DFT results

Q: What does vdW-DF-C09 give for Zn2Pb2BiAsSb2 (P1)?
A: The electronic density of states near the Fermi level (within about 0.4 eV) is 0.211 states/eV per atom and the ΔH_mix relative to ZnPbAsSb (Cc) and ZnPbBiSb (Cc) is 3.218 meV/atom.

Q: What does vdW-DF-C09 give for Ge4S5Se3 (Pm) (on the lattice of Pt4S5Se3)?
A: The electronic density of states near the Fermi level (within about 0.4 eV) is 0.222 states/eV per atom.

Q: What does DFT (LDA) give for YNi (P21/m)?
A: The electronic density of states near the Fermi level (within about 0.4 eV) is 0.774 states/eV per atom.

Task: estimate the MS-B86bl result for trigonal C4Ge7Sn (#156) (+1% [11-20] uniaxial strain).
Answer: electronic density of states near the Fermi level (within about 0.4 eV) 0.144 states/eV per atom

Task: estimate the DFT-HSE06 result for Hf4Ti4BiAsSb2 (Amm2).
Answer: electronic density of states near the Fermi level (within about 0.4 eV) 0.458 states/eV per atom

Q: What does r2SCAN+rVV10 give for ScPdAgZn (Imm2)?
A: The electronic density of states near the Fermi level (within about 0.4 eV) is 0.517 states/eV per atom.

Task: estimate the DFT-HSE06 result for orthorhombic Ir2RhW (#63).
Answer: electronic density of states near the Fermi level (within about 0.4 eV) 0.468 states/eV per atom, highest zone-center phonon frequency of the computed cell 236.2 cm-1 and ΔH_mix relative to WIr3 (P63/mmc) and WRh3 (P63/mmc) -3.485 meV/atom

Task: estimate the DFT (LDA) result for cubic AlGe3Ru4 (#229).
Answer: electronic density of states near the Fermi level (within about 0.4 eV) 0.345 states/eV per atom, Voigt–Reuss–Hill shear modulus 97.90 GPa, Young's modulus (Voigt–Reuss–Hill average) 259.9 GPa, highest zone-center phonon frequency of the computed cell 326.7 cm-1, ΔH_mix relative to RuAl (Pm-3m) and RuGe (Pm-3m) -24.42 meV/atom and Hill-averaged Poisson ratio 0.327

Task: estimate the DFT-r2SCAN result for GdIr3Pt2 (Cmmm).
Answer: electronic density of states near the Fermi level (within about 0.4 eV) 0.741 states/eV per atom, spin polarization P close to the Fermi level 2.51 % and maximum spin magnetic moment on a single atom 7.057 Bohr magnetons

Q: What does DFT-r2SCAN give for orthorhombic Hf3NbSn2 (#38)?
A: The electronic density of states near the Fermi level (within about 0.4 eV) is 0.729 states/eV per atom, the highest zone-center phonon frequency of the computed cell is 189.7 cm-1 and the ΔH_mix relative to Nb2Sn (I4/mmm) and Hf2Sn (I4/mmm) is 31.51 meV/atom.

Q: What does TM give for tetragonal GaIn4Sc6Sn (#139)?
A: The electronic density of states near the Fermi level (within about 0.4 eV) is 0.898 states/eV per atom.

Task: estimate the WC result for fcc elemental ruthenium.
Answer: electronic density of states near the Fermi level (within about 0.4 eV) 1.069 states/eV per atom